Calculated properties

LuZrRu2 in Fm-3m by WC (remark: doubtful: it includes the strain energy of another functional's geometry) -> E$_{mix}$ (ref. LuRu and ZrRu, both Pm$\bar{3}$m) -37.42 meV/atom